* clean TiN(100) surface, bis(ethylbenzene)molybdenum adsorbed on a full inhibitor layer of butanethiol (bound by BuSH → C4H9S* + ½ H2; 5.6 per nm²), cell footprint 1.78 nm²: transition-state theory on optB88-vdW//r²SCAN+rVV10 (remark: not checked against measurements; a structure isn't fully relaxed; its electronic state is in doubt; the reference layer relaxed to a lower form; with estimated vibrations) log10 k$_{des}$ (k$_{des}$ in s⁻¹) for desorption of the intact molecule at 150 °C 10.1, log10 k$_{des}$ (k$_{des}$ in s⁻¹) for desorption of the intact molecule at 250 °C 11.7, log10 k$_{des}$ (k$_{des}$ in s⁻¹) for desorption of the intact molecule at 350 °C 12.8
* polar orthorhombic Hf$_{0.25}$Zr$_{0.75}$O$_{2}$ (space group 29) with cation-site Sc at 6.25% and compensating O vacancies on 1.56% of the O sublattice, 0 GPa, Zr$_{23}$Hf$_{7}$Sc$_{2}$O$_{63}$ quasirandom supercell, single configuration: r2SCAN (remark: not checked against measurements) mean optical dielectric constant 4.91
* clean RuO$_{2}$(110) surface, surface O atom (bonded to 3 Ru; 1.2 Å below the surface's top heavy atom; one of 12 alike): r²SCAN ΔSCF on r²SCAN+rVV10 geometries O 1s core-electron binding energy (CEBE) from E$_{F}$ on a scale anchored to one measured line 529.59 eV, E$_{B}$(O 1s) − E$_{B}$(substrate O 1s) 0.22 eV, O 1s CLS in the initial-state approximation, relative to the substrate peak 0.23 eV, final-state term of ΔE$_{B}$(O 1s) relative to the substrate peak -0.01 eV
* N on O's site in amorphous Ga-Zn oxide (Ga:Zn = 1:5), at an O site originally bonded to Zn at 1.85 Å, Zn at 1.94 Å, Zn at 2.02 Å, Zn at 2.44 Å: r2SCAN (remark: a learned potential made the glass; not checked against measurements, and a related check on crystals missed; the RPA puts such levels lower in energy; one site in one model; includes a lasting rearrangement of the glass) (+/-) thermodynamic transition level below the conduction band edge 0.69 eV
* oxygen vacancy in amorphous In–Ga–Zn–O (In:Ga:Zn = 1:1:2), 162-atom supercell, sample 2: HISS + transition-state theory with r²SCAN prefactors (remark: a learned potential made the glass; not checked against measurements; the highest saddle's energy is only estimated) log10 of the defect diffusion coefficient in cm²/s at 100 °C, with the Fermi level at the CBM and trapping at charge 0 -26.3, log10 of the defect diffusion coefficient in cm²/s at 200 °C, with the Fermi level at the CBM and trapping at charge 0 -20.9, log10 of the defect diffusion coefficient in cm²/s at 300 °C, with the Fermi level at the CBM and trapping at charge 0 -17.5, log10 of the defect diffusion coefficient in cm²/s at 400 °C, with the Fermi level at the CBM and trapping at charge 0 -15.1
* CF$_{4}$ on unpassivated, bare Mo(110), intact molecule, surface coverage 0.89 nm^-2: vdW-DF2 (remark: the same calculation in r2SCAN+rVV10 missed its lab check) adsorption energy (negative if bound) -0.16 eV
* NiAl (CsCl structure) Σ3 (112)[1$\bar{1}$0] STGB containing Co substituted for Ni, solute concentration per unit boundary area: 2.49 nm⁻²: LDA (remark: the solute's site lies off the boundary plane; the functionals differ on the solute's moment) Co dopant magnetic moment 0.00 μ_B
* SiO$_{2}$ (amorphous, dried, strained and exposed Si, free OH: 1.4/nm²), Si atom (bonded to H and 3 C) of intact adsorbed SiHMe3, surface concentration Γ = 0.69 nm⁻²: r²SCAN ΔSCF on r²SCAN+rVV10 geometries (remark: its lab check passed, but had no case like this; one small patch, and a learned potential made the glass; the surface is metastable, as it has a lower form; at best metastable, as a reacted form is lower) Si 2p3/2 core ionization energy (relative to the vacuum level of the surface with no adsorbate, calibrated using one experimental peak) 107.07 eV, E$_{B}$(Si 2p3/2) − E$_{B}$(substrate Si 2p3/2) -1.74 eV, Si 2p3/2 CLS in the initial-state approximation, relative to the substrate peak -1.23 eV, final-state term of ΔE$_{B}$(Si 2p3/2) relative to the substrate peak -0.51 eV
* monoclinic InGaZnO$_{4}$ (P2/m), sulfur replacing oxygen, cations ordered, O site, first shell of 2 Ga + 2 Zn with mean distance 2.03 Å, m$_{tot}$ = 0 μB at q = +2 and 1 μB at q = +1, metastable (not lowest-energy) state at q = +2: r2SCAN (remark: one charge is never the lowest (negative U); one charge would lose its carrier to a band; one vibration describes it poorly; from an extrapolated curve; such barriers missed their lab check, and real ones can be far lower) ΔE$_{b}$ for electron capture, q = +2 (classical, from potential energy curves along the configuration coordinate) 0.15 eV, classical barrier for hole capture at charge state +1 (configuration-coordinate diagram) 0.82 eV
* the reaction Pt(CH3)2(cod)(g) + 1/3 Si3H8(g) → PtSi(s) + 5 C2H2(g) + 16/3 H2(g), cod: 1,5-cyclooctadiene: optB88-vdW//rev-vdW-DF2 (remark: this method missed its lab check, putting depositions too far uphill) ΔE$_{elec}$ of reaction 10.86 eV, Gibbs free energy of reaction at 200 °C and 1 bar partial pressure of each gas 3.34 eV, Gibbs free energy of reaction at 300 °C and 1 bar partial pressure of each gas 2.05 eV, Gibbs free energy of reaction at 400 °C and 1 bar partial pressure of each gas 0.74 eV
* freestanding MgO thin film with (210) surfaces and 16 cation layers derived from the Fm-3m rocksalt structure, adsorbate-free: r²SCAN+rVV10 (remark: not checked against measurements) ⟨q$_{Bader}$⟩ of cations in cation layer 1 (surface layer = 1, average of both faces) 1.66 e, ⟨q$_{Bader}$⟩ of cations in cation layer 2 (surface layer = 1, average of both faces) 1.66 e, ⟨q$_{Bader}$⟩ of cations in cation layer 3 (surface layer = 1, average of both faces) 1.67 e, ⟨q$_{Bader}$⟩ of cations in cation layer 4 (surface layer = 1, average of both faces) 1.67 e, ⟨q$_{Bader}$⟩ of cations in cation layer 5 (surface layer = 1, average of both faces) 1.67 e, ⟨q$_{Bader}$⟩ of cations in cation layer 6 (surface layer = 1, average of both faces) 1.67 e
* N$_{2}$H$_{4}$/m-ZrO$_{2}$($\bar{1}$11) (clean surface), intact molecule, surface coverage 0.75 nm^-2: r²SCAN+rVV10 deformation energy of the surface 0.43 eV, adsorbate deformation energy 0.12 eV, interaction energy of the strained adsorbate and surface in the distortion/interaction analysis -2.50 eV, non-local dispersion part of the adsorption energy -0.28 eV, adsorption ΔZPE 0.11 eV, ω$_{max}$ of the adsorbate (harmonic) 3499 cm⁻¹
* Sn in place of one W atom 5.1 Å below the Si-terminated tetragonal WSi2(112) surface: rev-vdW-DF2 Sn height above the topmost atoms of the clean surface -4.95 Å, Sn off-centering distance 0.16 Å, distance from the tin atom to its nearest silicon neighbor 2.73 Å, distance from the tin atom to its nearest tungsten neighbor 3.11 Å, Bader charge of the tin atom 0.36 e, maximum host-atom displacement 0.34 Å
* a free-standing (100) film of 6 cation layers cut from antipolar orthorhombic (Pbca) HfO2, indexed on a 10.0 × 5.2 × 5.0 Å cell, with 2 × (O replaced by NH) on each face per 26 Å² cell: r²SCAN+rVV10 (remark: not checked against measurements; sensitive to the arrangement of H) abs. face-to-face vacuum-level offset 0.00 eV, ionization energy shift with respect to the bare film (referenced to the bulk band edge, average of both faces) -1.64 eV
* aqueous cleavage of the Sn-O bond of Sn(CH3)(OH)2-OSn(OH)2CH3 (a cluster model of a tin-oxo resist) by Cl⁻, extra explicit waters: 3, etchant: 1 M, path: new group binds to the metal first: ωB97M-V/SMD//B3LYP-D4 (remark: this method missed its lab check; the metal has fewer neighbors than in many solids, so may react far more easily than its film; the metal may hold too few waters; ωB97M-V's barriers on metals are below measured ones; forms with a further bridge, which can be much lower, were left out) Δ‡G at 25 °C (greatest increase from the reactants or any preceding local minimum) 32.3 kJ/mol, log10(k$_{Eyring}$/s⁻¹) per bond at 25 °C with 1 mol/L etchant 7.1
* orthorhombic LaPt (Cmcm): LAK (remark: not checked against measurements) a-axis ρ₀λ figure of merit in the constant-mean-free-path approximation 11.3 ×10⁻¹⁶ Ω m², ρ₀λ product along b (constant mean free path approximation) 15.2 ×10⁻¹⁶ Ω m², ρλ along the c axis at constant λ 8.56 ×10⁻¹⁶ Ω m², direction-averaged ρ₀λ product (constant mean free path approximation) 11.1 ×10⁻¹⁶ Ω m²
* gas-phase dissociation Ir(SiH3)(CO)⁺ (rearranged) → Ir(CO)⁺ + SiH3: ωB97M-V//ωB97X-D3(BJ) (remark: not checked against measurements; unsure, as CCSD(T) disagrees; includes a large, rough spin-orbit shift) reaction energy for dissociation at 0 K 3.78 eV
* 2H-WS$_{2}$ (P6$_{3}$/mmc), barium replacing tungsten: r²SCAN+rVV10 with HSE06 band edges (remark: a charge may not be stable; a further charge may be stable) most positive thermodynamically stable charge state 1 e
* gas-phase reaction Si(CF3)4 → Si(CF3)3 + CF3: CCSD(T)//PBE0-D3(BJ) BDE at 298 K 345.8 kJ/mol
* diamond cubic Si (Fd-3m), interstitial Ag, charge +1, no free-carrier scattering, 1e20 defects/cm³, 300 K, relaxation-time approximation: r²SCAN + T-matrix and Boltzmann transport (remark: this method missed its lab check on dopants that give free carriers) upper cutoff frequency for 50% of the cumulative phonon thermal conductivity 3.0 THz, cutoff phonon mean free path for 50% accumulation of κ$_{lat}$ 130 nm
* gas-phase reaction Al(N(CH3)2)2F → Al(N(CH3)2)(CH3N)F + CH3: rev-vdW-DF2//PBE0-D3(BJ) (remark: not checked against measurements) ΔH$_{r}$(T = 298 K) 358.9 kJ/mol
* As on Ga's site near the interface of Al2O3 on As-terminated In0.5Ga0.5As(001), 8.4 Å into the In0.5Ga0.5As from interface 2, the lower As-terminated (001) face of In0.5Ga0.5As against Al2O3, at a site bonded to 4 As: HSE06 (remark: one site in one model) M$_{tot}$ (spin) for charge state +2 0.00 μ_B, shortest bond length of the As atom, to As, charge state +2 2.475 Å, IAO charge on the arsenic atom (q = +2) 0.33 e
* substitutional Ru at a top-layer Si site of the Si-terminated NiSi$_{2}$(111) surface, Ru does not stay on-site when relaxed: r²SCAN+rVV10 on rescaled rev-vdW-DF2 geometries (remark: the same calculation in rev-vdW-DF2 missed its lab check on pure metals) formation energy of substitutional Ru on the Si site (referenced to the elemental solids) 0.21 eV, segregation energy ΔE$_{seg}$ referenced to a like site 4.6 Å beneath the surface (negative values favour this site) -0.06 eV
* silicon-doped tetragonal-phase Hf$_{0.5}$Zr$_{0.5}$O$_{2}$ (P42/nmc), doping level 6.25% of cation sites, ε$_{xx}$ = ε$_{yy}$ = 0% referred to the polar phase's (111) plane, this phase's own lowest-energy orientation, one SQS realization, Hf$_{15}$Zr$_{15}$Si$_{2}$O$_{64}$: r2SCAN (remark: not checked against measurements; the tetragonal cell is distorted, and is tetragonal only on average) mean optical dielectric constant 4.76
* cubic TaC (Fm$\bar{3}$m), Ru randomly substituted for Ta, Ta-site fraction 6%, overall site fraction 2.9/100: PBEsol minimum Ru–Ru nearest-neighbor distance 3.26 Å, d$_{min}$(Ru–Ta) 2.89 Å, d$_{min}$(Ru–C) 2.12 Å, minimum Ta–Ta nearest-neighbor distance 3.03 Å, d$_{min}$(Ta–C) 2.13 Å, minimum C–C nearest-neighbor distance 3.00 Å
* interfacial P in the Rh(111)/N-TaN(0001) coincidence interface (N-terminated TaN, WC structure type), 1.00 nm² of interface per solute atom, surface cell ratio 16:13, relative rotation 13.9°, residual TaN strain 1.5% / 1.5%: RPBE (remark: the same calculation in r2SCAN missed its lab check; an idealized interface, with no sites tried inside the TaN; the fracture surfaces are metastable) free-surface minus interface segregation energy per solute atom (Rice-Wang, negative = embrittling), with the solute on the Rh fracture surface -0.71 eV
* the gas-phase dissociative ionization e⁻ + Mo(C4H6)(CO) → Mo(C4H6)⁺ + CO + 2 e⁻, ligand: butadiene: ωB97M-V//ωB97X-D3(BJ) (remark: not checked against measurements) reaction threshold energy from thermochemistry at 0 K 7.65 eV
* an isolated pair of neutral Co and Tl atoms, lowest electronic state found, the interaction energy over the bare nuclei's repulsion: scalar-relativistic r²SCAN (remark: not checked against measurements) screening function at an interatomic distance of 0.8 Å 0.0119, screening function at an interatomic distance of 0.9 Å 0.00823
* amorphous Al2O3 on amorphous SiO2, O atom (bonded to 1 Si at 1.73 Å and 2 Al at 1.83 to 1.85 Å; 4.2 Å from the defect's centre; 1.3 Å into the amorphous Al2O3 from the interface) at an O vacancy with added H (charge -1; 1.2 Å into the amorphous Al2O3 from the interface) in a stack: PBEsol ΔSCF on HSE06 geometries (remark: atoms' shifts narrowly missed their lab check; one small model of the interface; atoms move off their sites) O 1s core-level shift relative to the same atom in the defect-free structure -0.90 eV, initial-state part of the defect-induced O 1s BE shift (same atom, with vs. without the defect) -0.73 eV, O 1s ΔBE, final-state part (with defect minus without, same atom) -0.17 eV
* hexagonal Os (P6$_{3}$/mmc), free-standing (0001) slab, 0.22 nm thick,, 1 monolayer: RPBE on rescaled r²SCAN geometries (remark: not checked against measurements; the relaxation wasn't fully converged) energy per atom relative to the bulk crystal at 0 K 2.683 eV atom⁻¹, (E − E$_{bulk}$)/A at 0 K (A the nominal surface area) 3.25 J/m²
* loss of one H atom from adsorbed CH$_{2}$CH to the Rh(111) surface, leaving CH$_{2}$C* and H*: harmonic transition-state theory on optB88-vdW//rev-vdW-DF2 (remark: the same calculation in rev-vdW-DF2 missed its lab check on barriers) log10 k$_{fwd}$ (s⁻¹) at 200 °C 11.9, log10 k$_{fwd}$ (s⁻¹) at 300 °C 12.1, log10 k$_{fwd}$ (s⁻¹) at 400 °C 12.2, log10(k$_{rev}$/s⁻¹) at 300 °C, per site at unit coverages 7.7
* isolated neutral Ag–Ir atom pair, zero of energy at infinitely separated atoms, lowest electronic state obtained: scalar-relativistic LDA (remark: not checked against measurements) interaction energy at a separation of 0.4 Å 8038.5 eV, interaction energy at a separation of 0.45 Å 5565.2 eV, interaction energy at a separation of 0.5 Å 3962.6 eV, interaction energy at a separation of 0.6 Å 2161.0 eV, interaction energy at a separation of 0.7 Å 1236.2 eV, interaction energy at a separation of 0.8 Å 719.2 eV